## monoclinic zirconium(IV) oxide, aluminum–carbon defect pair (Al_{Zr}–C_{O}), charge +2, spin 1/2, on the O site with 3 Zr at a mean 2.09 Å, about C1 symmetry, nucleus: Zr with 6 O at 2.02 to 2.29 Å and 1 C at 2.63 Å, 2.63 Å from the atom with the most spin
HSE06 results
remark: the isotropic part lacks core polarization
⁹¹Zr dipolar hyperfine term T (A∥ = a_iso + 2T): -7.96 MHz